Calculated properties

| Formula | Case | Theory | Remark | Energy of the +1/0 charge transition level above the valence-band maximum of silicon [eV] |
|---|---|---|---|---|
| O vacancy near the interface of SiO2 on Si(001) under 1.5% biaxial tension | 2.7 Å into the amorphous SiO2 from interface 1, at a site bonded to 2 Si | r²SCAN | one site in one model; one charge is only metastable; the same calculation in HSE06 missed its lab check | -2.84 |